Simulation summary

DFT-r2SCAN run on FePd4 (space group P4/mmm) finished: largest atomic magnetic moment = 3.55 Bohr magnetons, magnetisation μ0M = 0.75 T, magnitude of the spin polarization at the Fermi level = 59 %, energy of the lowest non-ferromagnetic order relative to the ferromagnetic state = 7 meV per magnetic atom
DFT-HSE06 run on V6O11 (space group P-1) finished: largest atomic magnetic moment = 1.47 Bohr magnetons, magnetisation μ0M = 0.55 T, energy of the lowest non-ferromagnetic order relative to the ferromagnetic state = 3 meV per magnetic atom
r²SCAN+U run on Sr12Co6Si11O39(CO3) (space group P1) finished: largest atomic magnetic moment = 2.51 Bohr magnetons, magnetisation μ0M = 0.00 T, energy of the lowest non-ferromagnetic order relative to the ferromagnetic state = -3 meV per magnetic atom
r²SCAN+D4 run on Zn8WP8Se7S16 (space group Cm) finished: largest atomic magnetic moment = 1.12 Bohr magnetons, magnetisation μ0M = 0.00 T, energy of the lowest non-ferromagnetic order relative to the ferromagnetic state = -2 meV per magnetic atom